Simulation summary

We ran optB88-vdW//rev-vdW-DF2 on the reaction CH3F* → CH3* + F* on Mo(321) (remark: not checked against measurements) and found that its Δ$_{r}$E for separately adsorbed species is -2.88 eV.